Computed values

| Formula | Case | Method | Remark | Result |
|---|---|---|---|---|
| adsorbate-free MgO(100) | etch step NF3(g) → F (on 1 Mg) + NF2 (on 3 Mg and 1 O), with the surface's O-Mg and Mg-O parted (NF3 breaking its N-F bond), cell area 1.41 nm² | r2SCAN+rVV10 | charges from the smooth valence density | combined Bader charge at the saddle point of the atoms originally in the gas phase -0.48 e; total Bader charge of the gas-derived atoms in the adsorbed product state -1.00 e |
| monolayer MoSe2 | etch step F2(g) → 2 F (together on 1 Se) (F2 breaking its F-F bond), 1.51 nm² cell | r2SCAN+rVV10 | charges from the smooth valence density | total Bader charge of the gas-derived atoms in the adsorbed product state -1.21 e |
| (000-1) face of 4H-SiC with one fluorine atom bonded to every surface carbon atom | etch step (*Si)3CF + HF(g) → (*Si)2CHF + *SiF (HF breaking the C-Si back bond), cell area 0.98 nm² | r2SCAN+rVV10 | on the hexagonally stacked one of this polytype's two terraces; other bonds change too; charges from the smooth valence density | combined Bader charge at the saddle point of the atoms originally in the gas phase -0.41 e |
| fluorinated bixbyite Y2O3(111), with 3.1 bridging F per nm² | etch step *YF2 + HF(g) → *YF2-F + H (on 1 O) (HF splitting its H-F bond), 1.94 nm² cell | r2SCAN+rVV10 | the product has a lower form; charges from the smooth valence density | total Bader charge of the gas-derived atoms in the adsorbed product state -0.11 e |
| bare α-Al2O3(1-102) | etch step Cl2(g) → Cl (on 1 Al) + Cl (on 1 O) (Cl2 breaking its Cl-Cl bond), 1.22 nm² cell | r2SCAN+rVV10 | charges from the smooth valence density | combined Bader charge at the saddle point of the atoms originally in the gas phase -0.40 e; total Bader charge of the gas-derived atoms in the adsorbed product state -0.61 e |
| unpassivated surface of amorphous InGaZnO4 | etch step *InCl + HCl(g) → *InCl-Cl + H (on 1 O) (HCl splitting its H-Cl bond; once the site has reacted with 1 HCl), In–O = 1.96/2.01/2.13/2.22 Å for one In of the site before the step, 1.16 nm² supercell | r2SCAN+rVV10 | one patch of a glass that a learned potential made; the reference surface relaxed to a lower form; the site starts with other ligands than the equation's; charges from the smooth valence density | total Bader charge of the gas-derived atoms in the adsorbed product state 0.02 e |
| α-cristobalite SiO2(101) with 4.9 NH2 per nm² | etch step (*O)3Si(NH2) + HF(g) → (*O)2SiF(NH2) + *OH (HF breaking the Si-O back bond), 1.63 nm² cell | r2SCAN+rVV10 | the surface is metastable, as it has a lower form; charges from the smooth valence density | total Bader charge of the gas-derived atoms in the adsorbed product state -0.17 e |
| adsorbate-free GaP(110) | etch step *GaBr2 + Br2(g) → *GaBr2-Br + Br (on 1 P), where Br is shared with Ga (Br2 splitting its Br-Br bond; once the site has reacted with 2 Br2), cell area 1.25 nm² | r2SCAN+rVV10 | charges from the smooth valence density | total Bader charge of the gas-derived atoms in the adsorbed product state -0.85 e |